Calculated properties

Q: What does transition-state theory on rev-vdW-DF2//r²SCAN+rVV10 give for the reaction Ru(dmpd)* + H2 → RuH* + Hdmpd on amorphous Si3N4 with 4.3 NH2 and 4.3 NH per nm², carrying the product of N-H* + Ru(dmpd)2 → N-Ru(dmpd)* + Hdmpd (1.16 nm² cell, gas at 10 Pa) (remark: not checked against measurements; its edge-sharing tetrahedra may be unusually reactive; one patch of a glass that a learned potential made; the precursor's own reaction is doubtful; the slab has a lower form)?
A: The Arrhenius activation energy of desorption of the gaseous product (250 °C) is 2.36 eV and the log10 of the rate constant of desorption of the gaseous product in s⁻¹ (250 °C) is -2.7.

Task: estimate the transition-state theory on rev-vdW-DF2//r²SCAN+rVV10 result for the reaction Mo(CO)6 → Mo(CO)5* + CO on TiN(111) slab with NH groups filling all the positions that would continue the N sublattice (0.93 nm² supercell, gas pressure 10 Pa) (remark: not checked against measurements).
Answer: Arrhenius activation energy of desorption of the gaseous product (250 °C) 0.10 eV and log10 of the rate constant of desorption of the gaseous product in s⁻¹ (250 °C) 12.6

Task: estimate the transition-state theory on ωB97M-V//r²SCAN+rVV10 result for the reaction O-H* + Ru(EtCp)2 → O-Ru(EtCp)* + EtCpH (Ru(EtCp)2 = bis(ethylcyclopentadienyl)ruthenium) on amino-functionalized HfO₂(001) (monoclinic phase, μ-NH₂ coverage 3.8/nm², μ-OH coverage 3.8/nm²) (1.06 nm² supercell, gas pressure 10 Pa) (remark: not checked against measurements; the slab has a lower form).
Answer: Arrhenius activation energy of desorption of the gaseous product (250 °C) 0.76 eV and log10 of the rate constant of desorption of the gaseous product in s⁻¹ (250 °C) 11.2

Q: What does transition-state theory on optB88-vdW//r²SCAN+rVV10 give for the reaction C5H7N2* + H2 → IMe + H* at a full inhibitor layer of 1,3-dimethylimidazol-2-ylidene (bound by IMe → C5H7N2* + ½ H2; 3.8 per nm²) on bare Ru(0001) slab (1.57 nm² supercell, gas pressure 10 Pa) (remark: r2SCAN+rVV10 missed its lab check on layers' densities and losses)?
A: The Arrhenius activation energy of desorption of the gaseous product (250 °C) is 1.52 eV and the log10 of the rate constant of desorption of the gaseous product in s⁻¹ (250 °C) is 4.9.

Q: What does transition-state theory on optB88-vdW//r²SCAN+rVV10 give for the reaction O-H* + Mo(MeCp)(CO)2(NO) → O-Mo(CO)2(NO)* + MeCpH (Mo(MeCp)(CO)2(NO) = dicarbonyl(methylcyclopentadienyl)(nitrosyl)molybdenum) at a full inhibitor layer of (dimethylamino)trimethylsilane (bound by SiMe3(NMe2) + H* → SiC3H9* + C2H7N; 2.8 per nm²), less one molecule per cell, on OH-terminated amorphous SiO₂ (4.1 OH nm⁻²) (1.45 nm² supercell, gas pressure 10 Pa) (remark: not checked against measurements; includes a rearrangement of the surface; one patch of a glass that a learned potential made; the slab has a lower form; with estimated vibrations)?
A: The Arrhenius activation energy of desorption of the gaseous product (250 °C) is 0.83 eV and the log10 of the rate constant of desorption of the gaseous product in s⁻¹ (250 °C) is 9.6.

Q: What does transition-state theory on optB88-vdW//r²SCAN+rVV10 give for the reaction Ru(tmm)(CO)3 → C7H5O3Ru* + H* (by C-H scission, and then H2O leaves to the gas; Ru(tmm)(CO)3 = tricarbonyl(trimethylenemethane)ruthenium) at a full inhibitor layer of ethanol (bound by EtOH + OH* → C2H5O* + H2O; 5.7 per nm²), less one molecule per cell, on OH-terminated wz-CoO(0001), 5.7 bridge-bonded OH per nm², a model for cobalt's native oxide (1.40 nm² supercell, gas pressure 10 Pa) (remark: not checked against measurements; other bonds change too; the inhibitors move aside, over an unknown barrier; this method nearly closes the oxide's gap; with estimated vibrations)?
A: The Arrhenius activation energy of desorption of the gaseous product (250 °C) is 1.26 eV and the log10 of the rate constant of desorption of the gaseous product in s⁻¹ (250 °C) is 4.7.

Q: What does transition-state theory on r²SCAN+rVV10 give for the reaction O-H* + Mo(NMe2)4 → O-Mo(NMe2)3* + HNMe2 (Mo(NMe2)4 = tetrakis(dimethylamido)molybdenum) on a-WO₃ with 4.1 OH/nm² (W native oxide model) (1.46 nm² supercell, gas pressure 10 Pa) (remark: not checked against measurements; one patch of a glass that a learned potential made)?
A: The Arrhenius activation energy of desorption of the gaseous product (250 °C) is 0.88 eV, the log10 of the prefactor of desorption of the gaseous product in s⁻¹ (250 °C) is 18.5 and the log10 of the rate constant of desorption of the gaseous product in s⁻¹ (250 °C) is 10.0.

Q: What does transition-state theory on rev-vdW-DF2//r²SCAN+rVV10 give for the reaction [C6H6N]H* + Hf(NMe2)4 → [C6H6N]Hf(NMe2)3* + HNMe2 (Hf(NMe2)4 = tetrakis(dimethylamido)hafnium) at a full inhibitor layer of aniline (bound by aniline → aniline*; 0.9 per nm²) on amorphous Al₂O₃ with a surface F density of 7.2 nm⁻² (1.11 nm² supercell, gas pressure 10 Pa) (remark: not checked against measurements; one patch of a glass that a learned potential made; the slab has a lower form; with estimated vibrations)?
A: The Arrhenius activation energy of desorption of the gaseous product (250 °C) is 0.82 eV and the log10 of the rate constant of desorption of the gaseous product in s⁻¹ (250 °C) is 8.4.